Os2LaNa3Si2O12 [Pn-3]; r²SCAN; lead of the lowest order, collinear or not, over parallel spins 102 meV per magnetic atom
V2AcLi2O6 [P4/mmm]; r²SCAN; lead of the lowest order, collinear or not, over parallel spins 36 meV per magnetic atom
Ru4CrSc3Hg6Ba2O24 [R-3]; r²SCAN+rVV10; lead of the lowest order, collinear or not, over parallel spins 92 meV per magnetic atom
VFeO3 [Pna21]; r²SCAN; lead of the lowest order, collinear or not, over parallel spins 145 meV per magnetic atom